## wurtzite AlN, Si-Zr pair (Si$_\text{Al}$–Zr$_\text{Al}$), charge 0, spin 1, about C1 symmetry, nucleus: Al with 4 N at 1.84 to 1.90 Å, 3.22 Å from the atom with the most spin
PBEsol on HSE06 geometries results
remark: the isotropic part lacks core polarization
a$_{iso}$(²⁷Al): 11.5 MHz
²⁷Al dipolar hyperfine coupling b (A$_{∥}$ = a$_{iso}$ + 2b): 0.71 MHz